First-principles data

| crystal | space group | system | functional | density of states N(E) averaged over approximately EF ± 0.4 eV [states/eV per atom] |
|---|---|---|---|---|
| monoclinic Sb₅SeY₆ | C2/m | As on the Sb site (site 2 of 3), 1 of 15 replaced | HSEsol | 0.184 |
| L12 AuCu₃ | - | Sc on the Cu site, 1 of 24 replaced | HISS | 0.237 |